First-principles data

CaIrGa3 in I4mm, tetragonal; HSE06 hybrid DFT; theoretical band gap: 0.00 eV
Al7InP8 in P-3m1; HSE06 hybrid DFT (remark: doubtful: it includes the strain energy of another functional's geometry); formation energy: -0.33 eV/atom
ZrS2 in Fd-3m; MACE-MPA-0+D3(BJ) (machine-learned potential); formation energy: -1.60 eV/atom [measured: ZrS2 (P-3m1): formation enthalpy -135.3 kcal/mol, or -1.956 eV/atom (298 K)]
delafossite CuAlO2 in R-3m, rhombohedral, substitutional Ni on the Al site, site fraction 1/7; r²SCAN+rVV10; substitution energy: 5.32 eV
SrLaAuGe in F-43m, cubic, neutral N at an interstitial site, 32-atom supercell, referenced to the pure elements; DFT (PBEsol); formation energy: -0.56 eV
TaWGe2Si2 in P4/mmm, neutral Si-on-Ge antisite, 24-atom cell, from the pure elements; DFT-LDA (remark: doubtful: it includes the strain energy of another functional's geometry); formation energy: -0.34 eV
Fe5Al4Si in P4/mmm, tetragonal, (110) facet, 4.0 Å thick; DFT (PBEsol); mean distance to the nearest neighbour: 2.465 Å; distance between the film's outermost nuclei: 2.832 Å; shortest distance between two atoms: 2.387 Å
Pd12CuSn3 in P4/mmm, tetragonal, substitutional Bi on the Sn site (site 1 of 2), site fraction 1/6; vdW-DF3-opt2; density of states within about 0.4 eV of the Fermi level: 0.694 states/eV per atom